## C (Fd-3m), O on C's site next to a vacancy of C, charge -1, spin 3/2, about Cs symmetry, nucleus: C with 4 C at 1.53 to 1.55 Å, 2.34 Å from the atom with the most spin, mean of 2 alike
DD-PBE0 on HSE06 geometries results
remark: the ground state is unsure
isotropic ¹³C hyperfine coupling constant: 13.8 MHz
anisotropic ¹³C HFC A<sub>aniso</sub> (A∥ = A<sub>iso</sub> + 2A_aniso): 1.42 MHz
spin density integrated over the atom's Voronoi cell: 0.036 electrons

## 4H-silicon carbide (P6<sub>3</sub>mc, No. 186), pair made of F incorporated on the C sublattice and the F interstitial, 4H polytype, charge +1, spin 1/2, on the quasi-cubic site of C, about C1 symmetry, nucleus: C with 4 Si at 1.88 to 1.89 Å, 6.52 Å from the atom with the most spin
DD-PBE0 on HSE06 geometries results
remark: probably depends on the cell's size
isotropic ¹³C hyperfine coupling constant: 17.0 MHz
anisotropic ¹³C HFC A<sub>aniso</sub> (A∥ = A<sub>iso</sub> + 2A_aniso): 0.76 MHz
spin density integrated over the atom's Voronoi cell: 0.010 electrons